We ran HSEsol on Pb4SSe2Te [Pmm2] (-1.5% biaxial strain in the (001) plane) and found that its calculated minimum vertical band gap is 0.569 eV.
We ran HSE06+D3(BJ) on α-BeSO$_{4}$ (under uniaxial strain of -3% in the [110] direction, other dimensions fixed) and found that its calculated minimum vertical band gap is 9.324 eV.